Computed values

a shorted capacitor of wurtzite Zn0.67Mg0.33O (0001) between Al-ended CoAl(001) electrodes, 8 cation planes thick, ordered alloy with zigzag chains of the rarer cation, CsCl-type CoAl strained to fit the film, single domain, planes counted from the interface that the polarization points away from by r²SCAN+rVV10 (remark: not checked against measurements; an interface reacted) -> layer-averaged cation Bader charge (cation layer 7) 1.24 e, layer-averaged cation Bader charge (cation layer 8) 0.92 e